amorphous indium gallium zinc oxide with an atomic ratio of In:Ga:Zn = 2:1:2, In atom (bonded to 6 O; 2.67 Å from the defect) at interstitial H (charge +1; as a hydroxyl; nearest metals In at 2.6 Å, Zn at 2.7 Å, In at 2.7 Å, Ga at 2.7 Å and In at 3.0 Å)
functional: HSE06 on r²SCAN geometries
remark: such values missed their lab check, which had only other elements; a learned potential made the glass
quadrupole coupling constant C_Q of ¹¹⁵In: -106 MHz

hydrogenated amorphous silicon carbide (a-SiC:H, 42 at.% H, Si40C44H60 cell), reaction Si-CH3 + CH3OH → Si-OCH3 + CH4 of one molecule with one Si-CH3 bond, single reactive Si–C bond (1.87 Å, chosen for low TS energy), attacked Si coordinated to 1 H and 3 C, leaving C coordinated to 3 H and 1 Si, making 107°, 112° and 114° with the bond
functional: r²SCAN on r²SCAN+rVV10 geometries
remark: not checked against measurements; the glass is a bond-switching model
insertion energy of the intact molecule from the gas phase to a site beside the bond in the empty glass: 0.27 eV

P diffusion along the Cu(111)/Ta-terminated WC-type TaN(0001) coincidence interface, lattices matched 4:3 by surface cells, in-plane rotation 30°, TaN lattice strained to fit by -0.6% and -0.6%
functional: r²SCAN
remark: this method missed its lab check; an idealized interface
Arrhenius activation energy for diffusion along [-101], including any point-defect formation term: 0.82 eV
Arrhenius activation energy for diffusion along [1-21], including any point-defect formation term: 0.82 eV

bixbyite scandium oxide, Ir_Sc, site 8a, first coordination shell 6 × O, average site–O distance 2.12 Å
functional: r²SCAN
remark: the spin is unsure
local magnetic moment on the Ir atom in charge state +3, within its PAW sphere: 1.59 Bohr magnetons
local magnetic moment on the Ir atom in charge state +2, within its PAW sphere: 1.24 Bohr magnetons
local magnetic moment on the Ir atom in charge state +1, within its PAW sphere: 0.71 Bohr magnetons
local magnetic moment on the Ir atom in charge state -3, within its PAW sphere: 0.84 Bohr magnetons

amorphous In-Ga-Zn oxide (In:Ga:Zn = 1:4:1), O atom (of a hydroxyl; neighbours Ga at 1.84 Å (which has 4 O), Zn at 2.05 Å (4 O); H at 0.981 Å; 0.98 Å from the defect) at interstitial H (charge +1; as a hydroxyl; nearest metals Ga at 2.4 Å, Zn at 2.5 Å, Ga at 3.1 Å, Ga at 3.2 Å and Ga at 3.3 Å), 1 eV broadening, energy scale calibrated to ZnO's measured peak
functional: LAK with a full core hole on r²SCAN geometries
remark: not checked against measurements; a learned potential made the glass; includes a lasting rearrangement of the glass
peak absorption cross section at the oxygen K edge (1st peak out of 2): 1.40 Mb
σ_abs at O K-edge peak 2 of 2: 0.39 Mb

the Mo adatom on Si-terminated C11b MoSi2(101), ideal cut, lowest-energy termination
functional: r²SCAN + transition-state theory with r²SCAN vibrations
remark: this method missed its lab check on pure metals' adatoms; this ideal face wouldn't be stable in equilibrium
log10 of the [010]-direction defect diffusion coefficient in cm²/s at 300 °C: -10.6

clean Mo(110), Si atom (bonded to C and 3 Cl) of intact adsorbed SiMeCl3, surface coverage 0.89 nm⁻²
functional: PBEsol ΔSCF on r²SCAN+rVV10 geometries
remark: not checked against measurements; at best metastable, as a reacted form is lower
core-level Si 2p3/2 binding-energy shift (relative to Si bonded to C and 3 Cl in gaseous SiMeCl3, after adding the adsorbate-free surface's work function): -1.52 eV

Ga-Zn-O in the amorphous phase (Ga:Zn at. ratio 2:1), Zn atom (bonded to 4 O; 3.70 Å from the defect) at an O vacancy (charge +2; the missing O was bonded to 2 Ga and 1 Zn; nearest metals Ga at 2.0 Å, Ga at 2.4 Å, Zn at 2.9 Å, Ga at 3.0 Å and Zn at 3.7 Å)
functional: HSE06 on r²SCAN geometries
remark: such values missed their lab check; a learned potential made the glass; includes a lasting rearrangement of the glass
C_Q(⁶⁷Zn): 23.9 MHz

pristine (111) facet of bixbyite-phase Y2O3, etch step PF3(g) → F (on 3 Y) + PF2 (on 1 O and 1 Y) (PF3 breaking its P-F bond), A_cell = 1.94 nm²
functional: HSE06-D3(BJ)//r²SCAN+rVV10
computed electronic gap of the starting thin slab model, counting surface states: 4.36 eV
energy of the highest occupied state of the initial slab, referenced to vacuum: -6.38 eV
vacuum-referenced lowest unoccupied eigenvalue of the slab prior to the step: -2.01 eV
computed thin-slab energy gap with the products still on the surface, taking surface states into account: 4.39 eV

zinc-blende gallium phosphide, Ag_Ga, net magnetization 1 μB (q = -1), 0 μB (q = -2)
functional: HSE
(-/2-) CTL above the VBM: 0.84 eV
(-/2-) CTL below the CBM: 1.42 eV

the intermediate in the aqueous cleavage of the Si-Si bond of SiH3-SiH3 (a cluster model of silicon) by HF2⁻, 1 further explicit water, etchant at 1 mol/L, associative path; at this point: adduct
functional: B3LYP-D4/C-PCM
length of the Si–Si bond to the leaving group: 2.343 Å
new Si–F bond length: 2.156 Å
∠(new bond, bond to LG): 86 deg

oxygen interstitial near the heterointerface of an amorphous HfO2 film on amorphous In3GaZn2O8, 0.8 Å from interface 2 in the amorphous HfO2 layer, with 3 Hf and 1 Zn nearest neighbors at charge 0 versus 3 Hf and 1 Zn at charge -2
functional: HISS
remark: one site in one model; a metastable level in HSE06; the same calculation in HSE06 missed its lab check
Fermi level above the amorphous In3GaZn2O8 VBM at which charge states 0 and -1 have equal formation energy: 2.85 eV
Fermi level above the amorphous In3GaZn2O8 VBM at which charge states -1 and -2 have equal formation energy: 2.01 eV

Al4Sb3As [P-43m], S on As's site, an ordered alloy
functional: HSE06 + a hydrogenic model with r²SCAN's band mass
remark: spin-orbit coupling matters here, and is left out; this method missed its lab check
(+/0) CTL above the VBM: 1.40 eV
(+/0) CTL below the CBM: 0.02 eV

Sb atom on the Si site of a Si dangling bond backed by three N, near the interface of Si3N4 on the polar faces of GaN, 5.1 Å into amorphous Si3N4 from interface 2 (N face, (000-1), of GaN)
functional: HSE
remark: one site in one model
spin-only total magnetic moment of the supercell, charge state -2: 0.00 Bohr magnetons
distance from the Sb atom to its nearest bonded neighbor, N, in the -2 charge state: 2.105 Å
Q(Sb) from IAO analysis, charge state -2: 0.61 e

amorphous In-Ga-Zn oxide (In:Ga:Zn = 2:1:1), Ga atom (neighbours O at 1.81, 1.84 and 1.92 Å; H at 1.57 Å; nearest metal Zn at 3.03 Å; 1.57 Å from the defect) at an O vacancy with one H 2.4 Å away (charge 0; as H on metal; the missing O was bonded to 1 In and 2 Ga; the metals nearest to the vacant site are In at 1.8 Å, In at 2.4 Å, Ga at 2.6 Å, Zn at 3.0 Å and Ga at 3.5 Å)
functional: LAK on r²SCAN geometries
remark: a learned potential made the glass; this form is never the stable one in HSE06
site-projected s spin magnetisation (PAW sphere): 0.002 electrons
p-orbital spin population in the atom's PAW sphere: 0.004 electrons
d-orbital spin population in the atom's PAW sphere: 0.002 electrons

perovskite SrHfO3 with 4 Sn for Hf in 8 formula units, one quasi-random cell, stress-free
functional: HSE06 on r²SCAN+rVV10 geometries
remark: not checked against measurements
ΔE vs. 0.5 SrHfO3 (perovskite) + 0.5 SrSnO3 (perovskite): -31.1 meV per formula unit